Calculated properties

r²SCAN+rVV10 predicts that perovskite-type BaZrO<sub>3</sub> in which niobium replaces 1 of the zirconium atoms and nitrogen replaces 1 of the oxygen atoms in 8 formula units (lowest arrangement found, stress-free, space group P4, pseudocubic axes a ≤ b ≤ c) (remark: not checked against measurements; includes local shifts around the defects) has an average polar displacement of Zr along a of 0.000 Å, a site-averaged Zr polar displacement δ<sub>b</sub> of 0.000 Å, an average polar displacement of Zr along c of 0.027 Å and a point-charge polarization with formal ionic charges of 6.2 μC/cm2.
DFT-LDA predicts that the 8-formula-unit perovskite BaZrO<sub>3</sub> cell containing 2 Ga in place of Zr and 1 vacant O site (lowest arrangement found, stress-free, space group Amm2, pseudocubic axes a ≤ b ≤ c) (remark: not checked against measurements; includes local shifts around the defects) has an average polar displacement of Zr along a of 0.004 Å, a site-averaged Zr polar displacement δ<sub>b</sub> of 0.004 Å, an average polar displacement of Zr along c of 0.000 Å and a point-charge polarization with formal ionic charges of 0.6 μC/cm2.
DFT (PBEsol) predicts that perovskite SrZrO3 with 1 Al for Zr and 1 F for O in 8 formula units (lowest arrangement found, stress-free, space group P1, pseudocubic axes a ≤ b ≤ c) (remark: not checked against measurements; includes local shifts around the defects) has an average polar displacement of Zr along a of 0.000 Å, a site-averaged Zr polar displacement δ<sub>b</sub> of 0.007 Å and an average polar displacement of Zr along c of 0.033 Å.